First-principles data

compound & space group & system & method & remark & me* [m_e] \\
\hline
orthorhombic InAl₂P₃ & Imm2, #44 & with the lattice vectors of InAl₂As₃ & DFT (LDA) & - & 0.11 \\
monoclinic YClBr₂ & C2/m, #12 & - & DFT (LDA) & doubtful & 1.13 \\